Computed values

When MnCo (space group Cm) is calculated with DFT-r2SCAN, the plasma frequency is 2.65 eV, the rms Fermi velocity ⟨v_F²⟩^(1/2) is 2.59 ×10⁵ m/s, the electrical resistivity times electron MFP is 21.5 ×10⁻¹⁶ Ω m², the smallest principal plasma frequency is 1.01 eV, the max. plasma freq. is 3.33 eV and the resistivity scaling figure of merit ρλ for the best axis is 13.3 ×10⁻¹⁶ Ω m².
When monoclinic lithium hexafluorotitanate(III) is calculated with r²SCAN+U, the stiffness matrix element C<sub>46</sub> is 2.4 GPa.
We ran r²SCAN+U+rVV10 on Cs2CoAuI6 (space group Fmmm) and found that its mean atoms-in-molecules (AIM) basin volume for Cs is 40.5 Å3, its mean atoms-in-molecules (AIM) basin volume for Co is 14.1 Å3, its mean atoms-in-molecules (AIM) basin volume for Au is 23.0 Å3 and its mean atoms-in-molecules (AIM) basin volume for I is 45.5 Å3.
We ran DFT-r2SCAN on La<sub>2</sub>MnGe<sub>4</sub> (space group Amm2) and found that its Ge 4s orbital occupancy per atom is 1.4, its occupied Ge 4s band centre relative to E<sub>F</sub> is -8.36 eV, its Ge 4p orbital occupancy per atom is 2.8 and its occupied Ge 4p band centre relative to E<sub>F</sub> is -2.47 eV.
When Ge<sub>8</sub>Se<sub>7</sub>S (space group P-1) is calculated with r²SCAN+rVV10, the stiffness matrix element C<sub>44</sub> is 17.2 GPa, the stiffness matrix element C<sub>55</sub> is 17.5 GPa, the stiffness matrix element C<sub>66</sub> is 19.9 GPa, the stiffness matrix element C<sub>14</sub> is -0.1 GPa, the stiffness matrix element C<sub>15</sub> is -0.2 GPa and the stiffness matrix element C<sub>16</sub> is 2.2 GPa.
When La<sub>2</sub>NiAuZn (space group P2<sub>1</sub>/m) is calculated with DFT-r2SCAN, the zz component of the Ni electric-field-gradient tensor in its principal axis system is 7.91 ×10²¹ V/m², the η<sub>Q</sub>(Ni) is 0.33, the absolute value of eQV_zz/h at the nickel nucleus is 31.0 MHz, the position of the highest-frequency peak in the nickel NQR spectrum is 15.8 MHz, the zz component of the Zn electric-field-gradient tensor in its principal axis system is -2.81 ×10²¹ V/m² and the η<sub>Q</sub>(Zn) is 0.26.
When BaCrAsO<sub>6</sub> (space group P312) is calculated with r²SCAN+U, the electron DOS mass m<sub>de</sub> is 17 m0, the conduction band effective density of states N<sub>c</sub> at room temperature is 1.8e+21 cm⁻³, the ΔE to next CB (same spin) is 0.02 eV, the effective mass of a hole (m*<sub>h</sub>) is 5.3 m0, the hole density-of-states effective mass is 4.4 m0 and the effective valence band density of states (300 K) is 2.3e+20 cm⁻³.
When CuMnFeO<sub>4</sub> (space group P4<sub>1</sub>22) is calculated with r²SCAN+U, the E<sub>f</sub> is -1.52 eV per atom.